Computed values

Formula  Space group  System  Theory  Remark  Calculated widest gap near the Fermi level [eV]  Calculated gap between filled and empty levels [eV]  Net spin moment of the cell [μB]  Largest spin moment on one atom [μB]
RaSrNiWO6  F-43m  S substituting for O, 1 in 24  HSE06 hybrid DFT  not the ground state  3.222  3.222  8  1.779